[PBEsol] titanium-doped Hf0.5Zr0.5O2 in the polar Pca2_1 phase, Ti on 9.38% of cation sites, mechanically free, single SQS configuration Zr15Hf14Ti3O64, uniform polarization flip, spacer layers turn polar and polar layers turn into spacers (remark: not checked against measurements; another path to the same state is lower): polarization switching barrier = 65.2 meV per formula unit